## CdGaLiSe4Zn (I-4, tetragonal)
mTASK results
conduction-band effective mass: 0.24 m_0

## thallium vanadium fluoride (TlVF8) (Amm2, orthorhombic), +2% uniaxial deformation along [001]
WC results
conduction-band effective mass: 0.49 m_0

## lithium trisilicate (Li2Si3O7) (Pbcm, orthorhombic)
r2SCAN+rVV10 results
conduction-band effective mass: 0.54 m_0

## Nb-Co-Ga-Bi compound Nb2Co2GaBi (I-42d, tetragonal)
DFT (PBEsol) results
remark: doubtful
conduction-band effective mass: 0.27 m_0

## LiBaSrO6At (F-43m)
DFT (r2SCAN) results
conduction-band effective mass: 0.54 m_0

## BeZnTe2 (I-42d)
DFT (PBEsol) results
conduction-band effective mass: 0.34 m_0

## magnesium potassium aluminum telluride (Mg2KAlTe4) (I-42m, tetragonal)
rSCAN results
conduction-band effective mass: 0.21 m_0

## O8SiY4 (C2/m, monoclinic), P = 1.5 GPa
DFT (PBEsol) results
conduction-band effective mass: 0.56 m_0

## C20H28Se4 (P-1, triclinic), using the C20H28S4 cell parameters
rVV10 results
remark: doubtful: the cell isn't fully relaxed
conduction-band effective mass: 1.26 m_0

## Cs3H3MoO3 (R3, rhombohedral)
hybrid DFT (HSE06) results
conduction-band effective mass: 1.01 m_0

## Si4GeSSe9 (Cm)
r2SCAN+D3(BJ) results
conduction-band effective mass: 0.64 m_0

## RbLiTeBr4Cl2 (C2)
DFT (r2SCAN) results
conduction-band effective mass: 1.37 m_0